PBEsol+D3(BJ) gives bcc elemental antimony a density of states within about 0.4 eV of the Fermi level of 0.603 states/eV per atom.

revPBE predicts that monoclinic PtAgAu2 in No. 10 has a density of states within about 0.4 eV of the Fermi level of 0.379 states/eV per atom.

GGA-PBEsol predicts that pyrite-type palladium diselenide (ε_biax = +1.5% in the (110) plane, all other strains zero) has a density of states within about 0.4 eV of the Fermi level of 0.585 states/eV per atom, an energy relative to the unstrained cell of 5.833 meV/atom and a mean in-plane stress, positive in tension of 2.988 GPa.

GGA-PBEsol gives violarite (FeNi2S4) a density of states within about 0.4 eV of the Fermi level of 0.545 states/eV per atom.

GGA-PBEsol predicts that tetragonal VNbO4 in No. 113 (-1.6% biaxial strain parallel to (110)) has a density of states within about 0.4 eV of the Fermi level of 0.372 states/eV per atom, a spin polarisation near the Fermi level of 64.41 %, a largest spin moment on one atom of 1.580 μB, an energy relative to the unstrained cell of 10.80 meV/atom and a mean in-plane stress, positive in tension of -10.01 GPa.

DFT-LDA gives monoclinic ordered WSe0.75Te1.25 in No. 6 (ε_biax = +1.5% in the (001) plane, all other strains zero) a density of states within about 0.4 eV of the Fermi level of 0.282 states/eV per atom.

GGA-PBE gives lautite (CuAsS) in No. 62 a density of states within about 0.4 eV of the Fermi level of 0.106 states/eV per atom.

GGA-PBE predicts that orthorhombic HfVO4 in No. 31 has a density of states within about 0.4 eV of the Fermi level of 0.388 states/eV per atom.

GGA-PBEsol gives tetragonal Al2Ir in No. 123 a density of states within about 0.4 eV of the Fermi level of 0.331 states/eV per atom.

vdW-DF-C09 predicts that orthorhombic ordered Ta0.5Nb0.5O2 in No. 47 (+2.4% strain applied along the [010] axis) has a density of states within about 0.4 eV of the Fermi level of 0.390 states/eV per atom.

PBE+D3(BJ) predicts that trigonal SnTi2MoS8 in No. 156 (keeping the SnHf2MoS8 lattice) has a density of states within about 0.4 eV of the Fermi level of 0.346 states/eV per atom.

PBE+D3(BJ) gives orthorhombic CdTe5 in No. 53 a density of states within about 0.4 eV of the Fermi level of 0.456 states/eV per atom.

GGA-PBE predicts that trigonal Cr5Te8 in No. 164 has a density of states within about 0.4 eV of the Fermi level of 0.435 states/eV per atom, a spin polarisation near the Fermi level of 66.01 % and a largest spin moment on one atom of 3.100 μB.

GGA-PBEsol predicts that orthorhombic MnFeNi2 in No. 47 (+0.75% biaxial strain parallel to (010)) has a density of states within about 0.4 eV of the Fermi level of 0.952 states/eV per atom, a largest spin moment on one atom of 2.887 μB, an energy relative to the unstrained cell of 0.873 meV/atom and a mean in-plane stress, positive in tension of 1.765 GPa.

r2SCAN+rVV10 gives hexagonal ordered Ta0.5Nb0.5WSe4 in No. 187 (-1.5% strain applied along the [11-20] axis) a density of states within about 0.4 eV of the Fermi level of 0.351 states/eV per atom.

GGA-PBE gives cubic Zr3VN4 in No. 221 a density of states within about 0.4 eV of the Fermi level of 0.285 states/eV per atom and a largest spin moment on one atom of 1.675 μB.